DFT results

r2SCAN predicts that cubic Co2NbGa [Fm-3m, No. 225] has a rms displacement along one axis at 298 K (Co) of 0.067 Å, a rms displacement along one axis at 298 K (Nb) of 0.056 Å and a rms displacement along one axis at 298 K (Ga) of 0.065 Å.

r2SCAN predicts that Heusler Co2FeGe [Fm-3m, No. 225] has a rms displacement along one axis at 298 K (Co) of 0.063 Å, a rms displacement along one axis at 298 K (Fe) of 0.062 Å and a rms displacement along one axis at 298 K (Ge) of 0.063 Å.

r2SCAN gives tetragonal Rb3Ta(O2)4 [I-42m, No. 121] a rms displacement along one axis at 298 K (Rb) of 0.157 Å, a rms displacement along one axis at 298 K (Ta) of 0.099 Å and a rms displacement along one axis at 298 K (O) of 0.140 Å.

r2SCAN predicts that double perovskite La2MgTiO6 has a rms displacement along one axis at 298 K (La) of 0.074 Å, a rms displacement along one axis at 298 K (Mg) of 0.066 Å, a rms displacement along one axis at 298 K (Ti) of 0.062 Å and a rms displacement along one axis at 298 K (O) of 0.082 Å.